First-principles data

## H/Si0.5Ge0.5(100)-(2×1) at a coverage of one H on each dimer atom, etch step (*Si)GeH3 + H(g) → *Si• + GeH4(g) (H• breaking the last Ge-Si back bond, from the Ge side; once the site has reacted with 2 H2), reactive Ge starting with H, H, H, Si neighbours at 1.53, 1.53, 1.54, 2.40 Å, losing its 2.40 Å bond, 1.22 nm² simulation cell
rev-vdW-DF2//r2SCAN+rVV10 results
remark: not checked against measurements; one random arrangement of the alloy
adsorption energy E_ads before reaction (negative = exothermic): -0.10 eV

## baddeleyite-type hafnia, complex of carbon on the oxygen site and lutetium on the hafnium site (CO–LuHf), charge 0, spin 1/2, on the O site with 3 Hf at a mean 2.08 Å, about C1 symmetry, nucleus: C with 1 O at 1.47 Å and 2 Hf at 2.14 to 2.22 Å, part of the defect and with the most spin
hybrid DFT (HSE06) results
smallest-magnitude principal component of the carbon-13 HFC tensor: 14.1 MHz
middle principal component of the carbon-13 HFC tensor (ordered by magnitude): 20.3 MHz
principal ¹³C hyperfine coupling constant of largest magnitude: 211 MHz
core-polarization contribution to the ¹³C isotropic hyperfine coupling constant: -73.2 MHz

## H3O⁺-assisted cleavage of the Ge–O bond by HF in water for the Ge(OGeH3)2(OH)-OGeH3 cluster model of GeO2, associative reaction path, 1 M etchant as a preformed complex, 3 added explicit waters
ωB97M-V/SMD//B3LYP-D4 results
remark: this method missed its lab check; the change with temperature is unreliable
Gibbs free energy barrier at 80 °C (largest rise from the reactants or any preceding minimum): 41.0 kJ/mol
log10 k (Eyring, per bond, k in s⁻¹, 80 °C, 1 M preassociated etchant): 6.8

## CoCl2(10-14) with one added CoCl2 unit, reaction Co* + 2 Cl* + HI(g) → CoClI(g) + HCl(g) at the added Co atom (originally bonded to 4 Cl), 1.49 nm² cell
r2SCAN+rVV10 results
remark: this method missed its lab check on which materials etch
overall reaction energy per atom removed: 1.23 eV

## α-cristobalite SiO2(101) with 4.9 single silanols per nm², band of the O-H stretch of OH bonded to Si (one mode per cell) at the reacting site before the step O-SiMe3* + BCl3 → O-BCl2* + SiMe3Cl (earlier: SiMe3(NMe2) binds at O-H and loses NMe2 as HNMe2), 1.6 nm² cell
rev-vdW-DF2 results
remark: not checked against measurements
IR band intensity per simulation cell (electric field along the surface normal): 28 km/mol

## the transition state of the gas-phase ligand exchange Pt(acac)2 + SiH2I2 → Pt(acac)I + SiH2IOC(CH3)(CHC(CH3)(O)), singlet path; acac: acetylacetonate
ωB97X-D3(BJ) results
forming Si–O bond length: 3.10 Å
Mayer bond order (MBO) of the Si–O bond being formed: 0.03

## H/Ru(10-10), 7 H* per cell, areal density 10.1 nm⁻², weakest-binding H at its minimum-energy site, other H* staying adsorbed
rev-vdW-DF2 results
H height above the topmost atoms of the clean surface: 0.87 Å
shortest H–Ru distance: 1.89 Å
H-to-nearest-H distance: 2.13 Å
r(H···H) to the closest other H in the layer: 2.13 Å
net Bader charge of H: -0.20 e

## a Si dangling bond (backed by two Si and one O) near the interface of Al2O3 on Si(001), 0.6 Å into the Si from interface 2, the lower (001) face of Si against Al2O3, total charge 0, reaction: Si• + HCl → Si-Cl + H
hybrid DFT (HSE06) results
remark: one path at one site in one model; the released atom ends up bonded, not free; an end point may not be fully relaxed; more than one step, with one saddle converged; not checked against measurements
ETS − EIS: 0.17 eV
activation energy for the reverse reaction, Ea,r: 1.31 eV

## amorphous 1:1:2 indium-gallium-zinc oxide, mean spectrum of 8 random O atoms, non-defective cell, melt-quench realization 5, spectrum broadened by 1 eV, photon energies calibrated using the experimental ZnO peak
r2SCAN with a full core hole results
remark: not checked against measurements; a learned potential made the glass
X-ray absorption cross section at the single peak of the oxygen K edge: 1.04 Mb

## OsAl (#221), isolated [100] nanowire with a diameter of 0.96 nm, made, 16-atom Al8Os8 repeat unit, axial transport at 300 K
PBEsol + non-self-consistent spin-orbit coupling on rescaled r2SCAN geometries results
remark: not checked against measurements; partly reconstructed from the ideal cut
conductance in the ballistic limit: 8.74 G₀
ballistic conductance per unit area: 0.944 ×10¹⁵ S/m²
ballistic conductance per unit area relative to bulk: 0.778
σ/σ_bulk (same constant τ): 0.428

## aqueous cleavage of the Si-H bond of Si(OSiH3)(SiH3)2-H (a cluster model of silicon's native oxide) by F⁻ with NH4⁺, associative reaction path, 1 M etchant as a preformed complex, 3 added explicit waters
ωB97M-V/C-PCM//B3LYP-D4 results
remark: this method missed its lab check
Gibbs free energy of the reactant complex relative to the separated reactants at 25 °C: 21.5 kJ/mol
Gibbs free energy of the intermediate (adduct) relative to the separated reactants at 25 °C: 27.7 kJ/mol
free energy of the Si–H cleavage/H-transfer transition state TS2 at 25 °C relative to the reactants at infinite separation: 76.8 kJ/mol
ΔG(separated reactants → product complex) at 25 °C: -49.8 kJ/mol

## Ni (nickel) (#225), [011] step on the (100) surface, non-reconstructed (3 -1 1) vicinal slab, 1 ML step height, 3.7 Å terrace width
r2SCAN+rVV10 on rescaled PBEsol geometries results
remark: such dipoles came out smaller than the few measured ones
electric dipole moment of one repeat length of step (positive for work function change ΔΦ < 0): 0.122 D